{"formula": "HfCp(NMe2)3 adsorbed on Si(100)-(2×1), with one H on each dimer atom", "case": "undissociated, 0.85 molecules/nm²", "xc": "r2SCAN+rVV10", "remark": "not checked against measurements", "adsorption energy (negative if bound) [eV]": -0.65}
{"formula": "O₃/a-SiO₂ with 4.1 surface OH groups per nm²", "case": "undissociated, 0.69 molecules/nm²", "xc": "rev-vdW-DF2//r2SCAN+rVV10", "remark": "the same calculation in r2SCAN+rVV10 missed its lab check; one small patch, and a learned potential made the glass; the surface is metastable, as it has a lower form", "adsorption energy (negative if bound) [eV]": -0.31}
{"formula": "NH3 adsorbed on fluorinated monoclinic HfO2(001), with 7.6 bridging F per nm²", "case": "coverage 0.95 per nm², intact", "xc": "HSE06-D3//r2SCAN+rVV10", "remark": "not checked against measurements; one of several forms of this termination; the surface is metastable, as it has a lower form", "adsorption energy (negative if bound) [eV]": -1.53}
{"formula": "TaCl₅ on free-standing graphene", "case": "undissociated, 0.77 molecules/nm²", "xc": "RPBE-D3//r2SCAN+rVV10", "remark": "not checked against measurements", "adsorption energy (negative if bound) [eV]": -0.46}
{"formula": "NO adsorbed on Pt(111)", "xc": "RPBE//rev-vdW-DF2", "remark": "the same calculation in rev-vdW-DF2 missed its lab check", "adsorption energy E_ads (negative = bound) [eV]": -1.37, "formation energy E_f with respect to gaseous NH₃, H₂O and H₂ [eV]": 2.73}
{"formula": "propane adsorbed on hydroxylated α-Al2O3(0001), with 15.3 bridging OH per nm²", "case": "coverage 0.73 per nm², intact", "xc": "HSE06-D3//r2SCAN+rVV10", "remark": "not checked against measurements", "adsorption energy (negative if bound) [eV]": -0.38}
{"formula": "Al(CH₃)₂Cl(ads) on Rh(211)", "xc": "r2SCAN+rVV10//rev-vdW-DF2", "remark": "the same calculation in rev-vdW-DF2 missed its lab check; some starts fell apart, so it may be short-lived; the slab's lower magnetic state isn't used", "adsorption energy E_ads (negative = bound) [eV]": -2.88, "E_form using solid Al and CH₄, HCl and H₂ gases as references [eV]": -2.65}
{"formula": "AlH₂[CH3C(NCH3)2] adsorbed on Al/Sc-terminated Al₃Sc(111)", "case": "Me-amd: N,N'-dimethylacetamidinate", "xc": "r2SCAN+rVV10//rev-vdW-DF2", "remark": "the same calculation in rev-vdW-DF2 missed its lab check; some starts fell apart, so it may be short-lived", "adsorption energy E_ads (negative = bound) [eV]": -1.56, "E_form using solid Al and CH₄, NH₃ and H₂ gases as references [eV]": 3.19}
{"formula": "MoH2Cp2 adsorbed on Mo(110) precovered with 11.4 O per nm²", "case": "cell cross-section 1.75 nm^2", "xc": "rev-vdW-DF2", "remark": "this method missed its lab check on clean surfaces; the layer has a lower arrangement that the search missed", "adsorption energy E_ads (negative = bound) [eV]": -1.99}
{"formula": "atomic H adsorbed on hydroxylated hexagonal La2O3(0001), with 10.0 OH per nm²", "case": "θ = 0.83 nm⁻²", "xc": "rev-vdW-DF2//r2SCAN+rVV10", "remark": "not checked against measurements; a self-trapped state could be lower; distant slab atoms move, so it may depend on the cell's size; one of several forms of this termination; the surface is metastable, as it has a lower form", "adsorption energy (negative if bound) [eV]": -1.24, "adsorption energy per half H₂ molecule consumed, free H₂ as reference [eV]": 1.19}
{"formula": "SiMe4 adsorbed on fluorinated β-Ga2O3(010), with 2.9 terminal F and 8.7 bridging F per nm²", "case": "undissociated, 0.73 molecules/nm²", "xc": "rev-vdW-DF2//r2SCAN+rVV10", "remark": "not checked against measurements; the surface is metastable, as it has a lower form; a bond of the surface opens", "adsorption energy (negative if bound) [eV]": -0.60}
{"formula": "CH₃CH₂CH₂CH₃ adsorbate on Al-terminated γ-TiAl (110)", "xc": "rev-vdW-DF2", "remark": "this method missed its lab check", "adsorption energy E_ads (negative = bound) [eV]": -0.34, "ΔEf [CH₄(g)/H₂(g) reference] [eV]": 1.61}
{"formula": "Al(CH3CH(CH2)CH3)3 adsorbed on Al-terminated Al3Ta(110)", "xc": "RPBE//rev-vdW-DF2", "remark": "the same calculation in rev-vdW-DF2 missed its lab check; some starts fell apart, so it may be short-lived", "adsorption energy E_ads (negative = bound) [eV]": 0.48, "reaction energy of formation from solid aluminum, gaseous CH₄ and gaseous H₂ [eV]": 10.13}
{"formula": "TiCl4 adsorbed on GaAs(100)-(2×2), ending in As-S pairs", "case": "coverage 0.78 per nm², intact", "xc": "ωB97M-V//r2SCAN+rVV10", "remark": "not checked against measurements", "adsorption energy (negative if bound) [eV]": -0.70}
{"formula": "CH₃NCH₂ adsorbed on Ni-terminated δ-Ni₂Si(100) (axes b < a < c)", "xc": "rev-vdW-DF2", "remark": "this method missed its lab check", "adsorption energy E_ads (negative = bound) [eV]": -1.50, "formation energy E_f with respect to gaseous CH₄, NH₃ and H₂ [eV]": 1.61}
{"formula": "Hf(NMe2)4 adsorbed on bare wurtzite ZnO(10-10)", "case": "coverage 0.54 per nm², intact", "xc": "HSE06-D3//r2SCAN+rVV10", "remark": "not checked against measurements", "adsorption energy (negative if bound) [eV]": -3.86}